Q: What does DFT-LDA give for rhombohedral Al2PSb (R3m) (at the lattice parameters of Al2AsSb) (remark: doubtful: the gap is so narrow that the bands may be crossed or inverted)?
A: The calculated smallest direct gap is 0.055 eV.

Task: estimate the DFT (PBE) result for rhombohedral Li2Co3TaO8 (lithium cobalt tantalum oxide) (R-3m) (uniaxial strain ε = +2% along [0001]).
Answer: electron effective mass 1.65 m_e